[rev-vdW-DF2//r²SCAN+rVV10] a-SiO₂ with an OH site density of 4.1 sites/nm², reaction [C4H7O2]* + Hf(NMe2)4 → NMe2* + [C4H7O2]Hf(NMe2)3 (Hf(NMe2)4 = tetrakis(dimethylamido)hafnium) at a full inhibitor layer of butanoic acid (bound by nPrCOOH + OH* → C4H7O2* + H2O; 3.4 per nm²), 1.45 nm² cell (remark: not checked against measurements; one patch of a glass that a learned potential made; the slab has a lower form): reaction energy (from the separated reactants to the adsorbed products) = -1.55 eV
[optB88-vdW//rev-vdW-DF2] CF₂O(ads) → CF₂(ads) + O(ads) on the Rh(211) surface (remark: not checked against measurements): reaction energy (each species adsorbed separately) = -0.23 eV
[optB88-vdW//rev-vdW-DF2] Al(CH₃)₂_ads + MoO₂I₂_ads → Al(CH₃)₂I_ads + MoO₂I_ads over Mo(321) (remark: this method puts whole depositions too far uphill): reaction energy (each species adsorbed separately) = 0.43 eV
[r²SCAN+rVV10//rev-vdW-DF2] the reaction Ru(CH3)* → Ru* + CH3* on Ru(0001) (remark: this method puts whole depositions too far uphill): reaction energy (each species adsorbed separately) = -0.13 eV
[RPBE//r²SCAN+rVV10] β-Si₃N₄(0001) slab whose surface carries 6.0 F atoms and 6.0 NH species per nm², etch step (*N)SiF3 + *Si-F → *N-*Si + SiF4(g), where the two that stay were already bonded before the step (SiF4 leaving, with a neighbour's F; once the site has reacted with 2 HF), 1.50 nm² cell (remark: not checked against measurements; the product is barely a minimum): reaction energy (to the adsorbed products, before desorption) = 1.99 eV
[optB88-vdW//r²SCAN+rVV10] pristine TiN(100), reaction pyrrole → C4H4N* + H* (by C-H scission, with the H going to the surface's N), 1.16 nm² cell (remark: not checked against measurements; its electronic state is in doubt): reaction energy (from the separated reactants to the adsorbed products) = 0.40 eV
[optB88-vdW//rev-vdW-DF2] elementary step CH₃CCH* → CH₃CC* + H* at the Al/Ni-terminated (110) surface of NiAl (remark: not checked against measurements): reaction energy (each species adsorbed separately) = 0.42 eV
[optB88-vdW//rev-vdW-DF2] surface step CH₃NH₂(ads) → CH₃NH(ads) + H(ads) on CsCl-structured RuSi(110) with mixed Ru/Si termination (remark: not checked against measurements): reaction energy (each species adsorbed separately) = 0.42 eV
[optB88-vdW//rev-vdW-DF2] Si₃H₈* → SiH₃SiH₂SiH₂* + H* on the Si/Ti-terminated C54-TiSi₂(131) surface (lattice parameters a < b < c) (remark: not checked against measurements; a bond is so stretched that an adsorbate may be little more than its pieces): reaction energy (each species adsorbed separately) = -0.65 eV
[optB88-vdW//r²SCAN+rVV10] Si(100)-(2×1), with one Cl on each dimer atom, reaction GeCl4 → GeCl3* + Cl* (opening one of the surface's Si-Si bonds), 1.18 nm² cell (remark: not checked against measurements): reaction energy (from the separated reactants to the adsorbed products) = 0.98 eV
[RPBE//rev-vdW-DF2] reaction Sc(acac)3* → Sc(acac)2* + acac* on Al/Sc-terminated Al3Sc(111), acac: acetylacetonate (remark: this method puts whole depositions too far uphill): reaction energy (each species adsorbed separately) = 0.12 eV
[r²SCAN+rVV10] a-SiCN:H (21 at.% H, Si₄₆N₃₂C₂₆H₂₈), reaction Si-N + NH3 → Si-NH2 + H-N of one molecule with one Si-N bond, at one 1.79 Å bond picked for a low transition state and for a low product, with the attacked Si bonded to 1 H and 3 N, and the leaving N to 3 Si at angles of 89° and 120° to the bond (remark: this method missed its lab check on reaction energies; the glass is a bond-switching model; this glass's gap and easiest reactions may be those of defects; the molecule falls apart with next to no barrier): reaction energy (from the free gas and the empty glass, negative if favourable) = -1.17 eV
[optB88-vdW//r²SCAN+rVV10] clean Cu(111) surface, reaction [C2H5S]* + Hf(NMe2)4 → NMe2* + [C2H5S]Hf(NMe2)3 (Hf(NMe2)4 = tetrakis(dimethylamido)hafnium) at a full inhibitor layer of ethanethiol (bound by EtSH → C2H5S* + ½ H2; 6.1 per nm²), 1.48 nm² cell (remark: not checked against measurements; a surface atom is drawn up, over an unknown barrier): reaction energy (from the separated reactants to the adsorbed products) = 0.96 eV, reaction energy (from the separated reactants to the separated products) = 1.52 eV
[RPBE//rev-vdW-DF2] bond scission of adsorbed SiIN(CH₃)₂ that gives N(CH₃)₂* and SiI* on Si-terminated MoSi₂(112) with the tetragonal crystal structure (remark: not checked against measurements; the surface itself rearranges): reaction energy (each species adsorbed separately) = -0.30 eV
[rev-vdW-DF2] reaction Ir(MeCp)(chd)* + H* → Ir(chd)* + MeCpH* on Ir(111), MeCpH: 1-methylcyclopentadiene, chd: 1,3-cyclohexadiene (remark: this method puts whole depositions too far uphill): reaction energy (each species adsorbed separately) = -2.58 eV
[r²SCAN+rVV10//rev-vdW-DF2] loss of one I atom from adsorbed SiI₄ to the surface, forming SiI₃* and I*, on Si-terminated NiSi₂(111) (remark: not checked against measurements; an adsorbate has partly split): reaction energy (each species adsorbed separately) = -1.51 eV
[rev-vdW-DF2] the reaction Si3H8* → SiH3SiH2SiH2* + H* on Si-terminated CoSi2(111) (remark: not checked against measurements; an adsorbed state has a lower form, perhaps behind a barrier; a pose with a barely broken bond is lower): reaction energy (each species adsorbed separately) = -1.03 eV
[rev-vdW-DF2//r²SCAN+rVV10] otherwise clean GaAs(001) with the β2(2×4) reconstruction, reaction Ga(CH3)2* → GaCH3* + CH3* (decomposition of an adsorbed fragment; the group's CH3 moves to a surface Ga atom that is two bonds from its site, and its Ga atom bonds to a surface As atom that is bonded to its site) at a threefold atom at the trench's edge and the dimer atom that it bears (Ga-CH3 and As-Ga(CH3)2), 2.55 nm² cell (remark: not checked against measurements; the surface rearranged as it relaxed): reaction energy = 0.37 eV, reaction energy (to the product, at the best site found) = -0.12 eV
[rev-vdW-DF2 on r²SCAN+rVV10 geometries] amorphous SiC:H dielectric whose H atomic fraction is 42% (represented by Si₄₀C₄₄H₆₀), reaction Si-C + H2 → Si-H + H-C of one molecule with one Si-C bond, mean over 3 typical bonds (remark: the same calculation in r2SCAN+rVV10 missed its lab check on reaction energies; the glass is a bond-switching model): reaction energy (from the free gas and the empty glass, negative if favourable) = 0.66 eV
[RPBE//rev-vdW-DF2] WF₃(a) → WF₂(a) + F(a) on the Si-terminated (112) face of the tetragonal polymorph of WSi₂ (remark: this method puts whole depositions too far uphill): reaction energy (each species adsorbed separately) = -1.55 eV
[rev-vdW-DF2//r²SCAN+rVV10] amorphous HfO2 with 6.7 OH per nm², reaction HfCp(OMe)3 → Hf(C5H5)(OMe)2* + OMe* (HfCp(OMe)3 = (cyclopentadienyl)trimethoxohafnium), 1.19 nm² cell (remark: not checked against measurements; one patch of a glass that a learned potential made): reaction energy (from the separated reactants to the adsorbed products) = -1.88 eV
[RPBE//rev-vdW-DF2] SiH₂Cl(ads) → SiHCl(ads) + H(ads) on Ni-terminated δ-Ni₂Si(100) (axes b < a < c) (remark: not checked against measurements): reaction energy (each species adsorbed separately) = 0.25 eV
[ωB97M-V//r²SCAN+rVV10] a-Al₂O₃ with an OH site density of 7.2 sites/nm², reaction GaMe3 → GaMe2* + Me* (GaMe3 = trimethylgallium), 1.11 nm² cell (remark: not checked against measurements; one patch of a glass that a learned potential made; other bonds change too; the slab has a lower form): reaction energy (from the separated reactants to the adsorbed products) = -0.58 eV
[rev-vdW-DF2] formation of HI* and Al* from AlI* and H* on the Al-terminated Al₃Ti (110) facet (remark: this method puts whole depositions too far uphill): reaction energy (each species adsorbed separately) = 1.58 eV
[optB88-vdW//rev-vdW-DF2] reaction Al(N(CH3)2)2(iPr-amd)* → Al(N(CH3)2)(iPr-amd)* + N(CH3)2* on Al/Co-terminated CoAl(110), iPr-amd: N,N'-diisopropylacetamidinate (remark: this method puts whole depositions too far uphill): reaction energy (each species adsorbed separately) = -0.73 eV
[PBE0-D3(BJ) on r²SCAN+rVV10 geometries] a-SiOCN containing 11 at.% H (Si₄₀O₄₀N₁₈C₁₀H₁₄ cell), reaction Si-C + HF → Si-F + H-C of one molecule with one Si-C bond, at one 1.98 Å bond picked for a low product, with the attacked Si bonded to 3 O and 1 C, and the leaving C to 2 H and 2 Si at angles of 101°, 102° and 140° to the bond (remark: the same calculation in r2SCAN+rVV10 missed its lab check on reaction energies; the glass is a bond-switching model): reaction energy (from the free gas and the empty glass, negative if favourable) = -3.56 eV
[rev-vdW-DF2] TiBr₄* + AlI₂* -> AlBrI₂* + TiBr₃* on γ-TiAl(110) with Al termination (remark: this method puts whole depositions too far uphill): reaction energy (each species adsorbed separately) = 0.25 eV
[RPBE//r²SCAN+rVV10] disordered RuO2 layer on Ru(0001), with 3.8 OH per nm² (a model of ruthenium's native oxide), reaction O-H* + Hf(NMe2)4 → O-Hf(NMe2)3* + HNMe2 (Hf(NMe2)4 = tetrakis(dimethylamido)hafnium), 1.57 nm² cell (remark: not checked against measurements; its electronic state is in doubt; one patch of a glass that a learned potential made): reaction energy (from the separated reactants to the adsorbed products) = -0.50 eV, reaction energy (from the separated reactants to the separated products) = -1.03 eV, desorption energy of the gaseous product = -0.54 eV
[optB88-vdW//rev-vdW-DF2] reaction Ta(N(CH3)2)3(NH)* + H* → Ta(N(CH3)2)2(NH)* + HN(CH3)2* on N-terminated ε-TaN(10-11) (remark: this method puts whole depositions too far uphill): reaction energy (each species adsorbed separately) = 0.00 eV
[rev-vdW-DF2] loss of one Cl atom from adsorbed SiClF to the surface, forming SiF* and Cl*, on Si-terminated NbSi₂(101̄2) (remark: not checked against measurements): reaction energy (each species adsorbed separately) = -0.79 eV
[rev-vdW-DF2] the reaction CH3F* → CH3* + F* on Si-terminated Mo3Si(110) (remark: not checked against measurements): reaction energy (each species adsorbed separately) = -1.84 eV
[rev-vdW-DF2] conversion of adsorbed Hf(NH)I to adsorbed Hf(HI)N on the Hf/N-terminated HfN(100) surface (remark: this method puts whole depositions too far uphill; the program warned about an electronic state): reaction energy (each species adsorbed separately) = 3.08 eV